Computed values

Formula & System & Method & Result \\
\hline
gaseous FeCp⁺ & quintet, cation of: (cyclopentadienyl)iron & ωB97X-D3(BJ) & ZPE correction 2.277 eV \\
gaseous Sb(OMe)3⁺ & doublet, cation of: trimethoxoantimony & ωB97X-D3(BJ) & ZPE correction 3.352 eV \\
gaseous BH2(NH3)⁺ & singlet, cation of: amminedihydridoboron & ωB97X-D3(BJ) & ZPE correction 1.646 eV; minimum harmonic frequency ω_min 45 cm-1; maximum harmonic vibrational wavenumber 3505 cm-1 \\
gaseous AlBrI2⁻ & doublet, anion of: bromodiiodoaluminium & ωB97X-D3(BJ) & ZPE correction 0.074 eV \\